{"compound": "In", "space_group": "Im-3m", "system": "(001) surface, 7.6 Å film", "method": "DFT (r2SCAN)", "remark": "doubtful", "electronic DOS in a window of about ±0.2 eV centered on the Fermi energy [states/eV per atom]": 0.383}
{"compound": "CrSi", "space_group": "P213", "system": "(001) surface, 11.4 Å film", "method": "DFT (r2SCAN)", "remark": "doubtful", "work function Φ [eV]": 4.42, "experiment": "CrSi (P213): work function = 3.47 eV (298 K)"}